Simulation summary

At the DFT-PBEsol level, RbRaF6 (space group Pm-3, No. 200) (uniaxially strained by +2% along [001]) shows a wavenumber of the lowest-lying optical phonon at the Brillouin zone centre (negative if imaginary) of 64.89 cm-1.